Computed values

Fe2CuCsSe4 (#28) / DFT (r2SCAN) / max. atomic moment 3.33 μ_B / magnetisation μ0M 0.00 T / energy gain of the FM state over the most stable alternative spin configuration -397.2 meV per magnetic atom
Sn2VO3 (P-1) / r2SCAN+U+rVV10 (remark: the magnetic order is undecided) / max. atomic moment 1.53 μ_B / magnetisation μ0M 0.00 T / absolute value of the spin polarization at EF 0.00 % / energy gain of the FM state over the most stable alternative spin configuration -6.6 meV per magnetic atom
MoFe3Al6Si2 (P4/mmm) / DFT (r2SCAN) / max. atomic moment 1.26 μ_B / magnetisation μ0M 0.00 T / absolute value of the spin polarization at EF 0.00 % / energy gain of the FM state over the most stable alternative spin configuration -52 meV per magnetic atom
Pb4Pd4VZr3 (#215) / DFT (r2SCAN) (remark: the magnetic order is undecided) / max. atomic moment 2.11 μ_B / magnetisation μ0M 0.05 T / absolute value of the spin polarization at EF 39 % / energy gain of the FM state over the most stable alternative spin configuration 0.0 meV per magnetic atom